Simulation summary

1. H$_3$PO$_4$-assisted hydrolysis of the Si–Si bond in the silicon cluster model Si(OH)$_3$-SiH$_3$ in aqueous solution, 3 further explicit waters, etchant at 1 mol/L, associative path: ωB97M-V/C-PCM//B3LYP-D4 (remark: this method missed its lab check) largest free energy barrier at 25 °C measured from the reactants or any preceding minimum 104.3 kJ/mol, per-bond log10 TST rate (rate in s⁻¹) for 1 M etchant at T = 25 °C -5.5